DFT results

cubic AlF3, started as Pm-3m
functional: GGA-PBE
total (electronic + ionic) dielectric constant: 4.9
observed: AlF3 (R-3c): static permittivity 6